crystal  symmetry  system  theory  minimum optical phonon frequency ω_min at the Γ point (imaginary modes negative) [cm-1]
MgScAlO4  R3m  4 GPa  rigid-ion Morse (force field)  149.0
Pt3Cd3Al2  Pmm2  -  MACE-MPA-0 (machine-learned potential)  44.97